Calculated properties

r²SCAN run on intermetallic Tm₆Fe₂Al [Immm] (remark: 4f moments left out) finished: volume increase of the magnetic state relative to the nonmagnetic state = 2.98 %, magnetic deformation ΣM = 0.90 %